Simulation summary

Compound  Symmetry  Theory  Real relative permittivity (n² − k²) at 633 nm  Imaginary relative permittivity (2nk) at 633 nm
orthorhombic BaAg$_{5}$Ga$_{7}$ intermetallic  Imm2  r2SCAN  -14  24